First-principles data

We ran r²SCAN on La2Pt2Au [P4/mbm] and found that its energy of formation is -1.1 eV/atom.

We ran r²SCAN on Ca2AuZn2P3 [P6_3/mmc] and found that its bulk modulus is 76 GPa.

When WCrRhIr [Pmmm] is calculated with r²SCAN, the reflectance (450 nm) is 63 %, the reflectance (550 nm) is 62 %, the reflectance (633 nm) is 64 % and the reflectance (650 nm) is 64 %.

We ran r²SCAN on Ba2EuIrO6 [C2/m] and found that its sizes of spin moments (with spin-orbit coupling, Eu) is 6.00 μB, its sizes of spin moments (with spin-orbit coupling, Ir) is 0.83 μB, its sizes of spin moments (with spin-orbit coupling, O) is 0.13 μB and its net spin moment (with spin-orbit coupling) is 4.15 μB per formula unit.

We ran r²SCAN on LiSrB3S6 [Cc] and found that its elastic constant (C44) is 8.9 GPa, its elastic constant (C55) is 7.8 GPa, its elastic constant (C66) is 15.9 GPa, its elastic constant (C15) is 8.1 GPa, its elastic constant (C25) is 0.6 GPa and its elastic constant (C35) is -0.7 GPa.

We ran r²SCAN+rVV10 on C6H12Cl4N2O2Sn [P-1] and found that its elastic constant (C45) is -2.2 GPa, its elastic constant (C46) is 0.6 GPa and its elastic constant (C56) is 0.0 GPa.

When Ag2CuBr4 [I-42m] is calculated with r²SCAN+rVV10, the energy above hull is 49 meV/atom, the cohesive energy is 2.72 eV/atom and the density is 5.40 g/cm³.

When Pb2(HF2)(PF6)F2 [P-1] is calculated with r²SCAN+rVV10, the bulk over shear modulus is 2.27, the longitudinal sound speed is 3.43 km/s, the transverse sound speed is 1.81 km/s, the mean sound speed is 2.02 km/s, the Debye temperature is 258 K and the minimum lattice thermal conductivity is 0.72 W/(m K).